Simulation summary

We ran vdW-DF2 on BiPh3 adsorbed on bare Cu(111) (adsorbed as the whole molecule, 0.67 per square nanometre) (remark: at best metastable, as a reacted form is lower in r2SCAN+rVV10) and found that its shortest adsorbate–surface Bi–Cu distance is 2.89 Å.